Simulation summary

Crystal	Symmetry	System	Functional	Remark	Result
amorphous InGaZnO4	-	Ga atom (bonded to 4 O; 3.24 Å from the defect) at interstitial H (charge +1; as a hydroxyl; nearest metals In at 2.3 Å, Ga at 2.4 Å, In at 2.5 Å, Ga at 2.6 Å and Ga at 2.9 Å)	LAK on r2SCAN geometries	such values missed their lab check; a learned potential made the glass	nuclear quadrupole coupling constant C_Q of ⁷¹Ga 15.7 MHz
removal of one bromine atom from an isolated MoBr(CO) molecule to leave Mo(CO)	-	-	ωB97M-V//ωB97X-D3(BJ)	not checked against measurements	BDE(0 K) 4.23 eV
a-HfO2	-	reaction Hf-O + NH3 → Hf-NH2 + H-O of one molecule with one Hf-O bond, at one 3.55 Å bond picked for a low transition state, with the attacked Hf bonded to 6 O, and the leaving O to 3 Hf at angles of 85°, 95° and 126° to the bond, before the molecule comes	r2SCAN+rVV10	a learned potential made the glass	Bader charge on the attacked Hf atom 2.64 e; Bader charge of the leaving oxygen -1.32 e
B + SH dissociation channel of the isolated B(SH) molecule	-	-	ωB97M-V//ωB97X-D3(BJ)	not checked against measurements	BDE(0 K) 4.18 eV
clean (010)-oriented NiSi surface (Pnma convention, b shorter than a and c)	-	Si atom (bonded to H and 3 Cl, and to Si of the surface) of intact adsorbed SiHCl3, coverage 0.89 per nm²	r2SCAN ΔSCF on r2SCAN+rVV10 geometries	its lab check passed, but had no case like this; the thin slab distorts; the surface is metastable, as it has a lower form; at best metastable, as a reacted form is lower	Si 2p3/2 core-level binding energy (CLBE, Fermi-level reference, aligned to one measured peak) 101.29 eV; Si 2p3/2 BE shift from the substrate signal 1.72 eV; Si 2p3/2 initial-state shift vs. the substrate line 1.48 eV; final-state component of the Si 2p3/2 CLS (referenced to the substrate line) 0.24 eV
wz-GaN:Ca,Zr with 16.7% Ca and 16.7% Zr as percentages of all cation sites	-	stress-free, one quasi-random Ga32Ca8Zr8N48 cell	r2SCAN+rVV10	this method missed its lab check	electronic dielectric constant in the basal plane 5.96; high-frequency dielectric constant parallel to the c axis 6.06
the reaction SiCl2* → SiCl* + Cl* on Si-terminated C54-TiSi2(111)	-	-	r2SCAN+rVV10//rev-vdW-DF2	not checked against measurements	surface reaction energy ΔE, each adsorbate in its own cell 0.17 eV
amorphous Al2O3 surface at a coverage of 7.2 OH per nm²	-	surface O atom (bonded to H and Al, and to Si of the adsorbate; 0.5 Å below the adsorbate-free surface's top heavy atom) beside intact adsorbed SiI4, coverage 0.90 per nm²	r2SCAN+rVV10	one small patch, and a learned potential made the glass; the surface is metastable, as it has a lower form; at best metastable, as a reacted form is lower	oxygen–hydrogen bond length 0.97 Å; oxygen–aluminum bond length 1.93 Å; O–Si bond length to the adsorbate 1.84 Å
the reaction NHNH* → 2 NH* on N-terminated ε-TaN(10-11)	-	-	harmonic transition-state theory on optB88-vdW//rev-vdW-DF2	the same calculation in rev-vdW-DF2 missed its lab check on barriers	200 °C forward rate constant, log10(k/s⁻¹) 5.3; 300 °C forward rate constant, log10(k/s⁻¹) 6.7; 400 °C forward rate constant, log10(k/s⁻¹) 7.8; log10 kb (s⁻¹ per site, unit coverages) at 300 °C -12.9; log10 of the reactive uptake coefficient per gas-surface collision at T = 300 °C 0.0
the reaction SiF3I* → SiF3* + I* on Si-terminated Mo3Si(110)	-	-	harmonic transition-state theory on r2SCAN+rVV10//rev-vdW-DF2	the same calculation in rev-vdW-DF2 missed its lab check on barriers	200 °C forward rate constant, log10(k/s⁻¹) 9.9; 300 °C forward rate constant, log10(k/s⁻¹) 10.4; 400 °C forward rate constant, log10(k/s⁻¹) 10.6; log10 kb (s⁻¹ per site, unit coverages) at 300 °C 1.3; log10 of the reactive uptake coefficient per gas-surface collision at T = 300 °C -1.5
O dangling bond (backed by one Hf) near the interface of amorphous HfO2 on monolayer WS2	-	2.0 Å into the amorphous HfO2 from interface 1	HISS	one site in one model; shallow levels aren't counted	stable charge q (EF at the ML WS2 VBM) 1 e; most stable charge state for EF at the CBM of single-layer WS2 -1 e
cubic diamond (C)	-	lithium diffusing interstitially, path: the lowest for long-range travel, charge +1	DFT-PBEsol	-	migration energy barrier 1.88 eV
α-quartz SiO2	P3221	C on Si's site next to interstitial Li, charge +1, C2 symmetry, local vibrational mode: the 2nd highest of 3, in a phonon gap	DFT-r2SCAN	its lab check passed, but had no case like this	harmonic wavenumber ν̃ 948 1/cm; harmonic frequency with ¹³C substituted for ¹²C at the defect C atom 940 1/cm
the gas-phase dissociation Sb(SiH3)3⁻ → Sb(SiH3)2 + SiH3⁻	-	-	ωB97M-V//ωB97X-D3(BJ)	not checked against measurements	energy change on dissociation at 0 K 1.34 eV
reaction cyclo[CH2CH2CH2CHCHCH]* → chd* + H* on Si-terminated tetragonal MoSi2(112)	-	chd: 1,3-cyclohexadiene	RPBE//rev-vdW-DF2	not checked against measurements	surface reaction energy ΔE, each adsorbate in its own cell -0.25 eV
Si	-	gold–carbon defect pair (Au_Si–C_Si), net spin 0 μB at charge +1 and 1 μB at charge 0	HISS	from an extrapolated curve; such barriers missed their lab check, and real ones can be far lower	classical electron capture barrier at charge +1 from the configuration coordinate diagram 1.72 eV
the asymmetric 43.2° grain boundary (5 -8 4)/(-10 -2 1) (Σ35) in bcc W	-	-	PBEsol + spin-orbit coupling + Landauer transport	the same calculation in r2SCAN missed its lab check	specific resistance 1.65 fΩ m²; average reflection probability R for electrons incident from the (5 -8 4) grain 56.0 %; average reflection probability R for electrons incident from the (-10 -2 1) grain 57.6 %; Landauer G/A 0.3446 ×10¹⁵ S/m²
MgCl2(10-14) surface	-	reaction Mg(N2H4)* + N2H4(g) → Mg(N2H4)2* at a top Mg atom (originally bonded to 5 Cl), 1.56 nm² cell	HSE06-D3(BJ)//r2SCAN+rVV10	not checked against measurements	reaction energy of the ligand's uptake -1.53 eV
clean (100) surface of TiN	-	full inhibitor layer of butanal (bound by butanal → C4H7O* + ½ H2), 1.78 nm² cell, 5.6 molecules per nm²	optB88-vdW//r2SCAN+rVV10	r2SCAN+rVV10 missed its lab check on layers' densities and losses	layer-averaged reaction energy per molecule -1.36 eV; re-adsorption reaction energy of the least strongly bound molecule -1.04 eV
wurtzite GaN with Mg on 8.33% of the cation sites and O on 8.33% of the anion sites	-	stress-free, one quasi-random Ga44Mg4N44O4 cell	r2SCAN+rVV10	-	effective number of nearest neighbors of Ga 4.0; d_mean(Ga), bond length 1.941 Å; effective number of nearest neighbors of Mg 4.0; d_mean(Mg), bond length 2.024 Å; effective number of nearest neighbors of N 4.0; d_mean(N), bond length 1.943 Å
YPd2Si2	I4/mmm	-	LAK	not checked against measurements	Sharvin conductance per unit area through the (001) plane 0.822 ×10¹⁵ S/m²; Sharvin conductance per unit area through the (100) plane 0.560 ×10¹⁵ S/m²; Sharvin conductance per unit area through the (110) plane 0.543 ×10¹⁵ S/m²; Sharvin conductance per unit area through the (101) plane 0.623 ×10¹⁵ S/m²; Sharvin conductance per unit area through the (111) plane 0.569 ×10¹⁵ S/m²; orientation-averaged ballistic conductance per unit area 0.665 ×10¹⁵ S/m²
Ru(c-CH2CHCHCHCHCH)(C6H6)* → Ru(C6H6)* + c-CH2CHCHCHCHCH* on Ru(0001)	-	-	rev-vdW-DF2	the barrier may be far too high, as the path may not begin at the reactant's lowest pose	length of the breaking Ru-C bond in the transition state 2.60 Å; transition-state imaginary-mode wavenumber with immobile slab atoms, sign dropped 63 1/cm; net atomic Bader charges summed over the adsorbate in the transition state -0.28 e; ZPVE correction to the forward barrier height 0.08 eV
CH2CHC(O)CHCHCHC_ads on rhodium (111)	-	-	rev-vdW-DF2	-	shortest C–Rh bond length between adsorbate and surface 1.95 Å; shortest O–Rh bond length between adsorbate and surface 2.15 Å; longest C-C bond length in the adsorbate 1.48 Å; C-O bond length of the adsorbed species 1.34 Å
unsupported orthorhombic TiO2(001) film (α-PbO2 type, Pbcn, 3 cation layers)	-	indexed on a 4.5 × 5.5 × 4.9 Å cell, bare	r2SCAN+rVV10	this method missed its lab check	deviation of the cation interplanar spacing d_1,2 from its bulk value (planes indexed from the surface, averaged over the two film surfaces) -1.6 %